Task: estimate the GLLB-SC result for NaOCN in R3m.
Answer: theoretical Eg,dir − Eg (GLLB-SC) 0.14 eV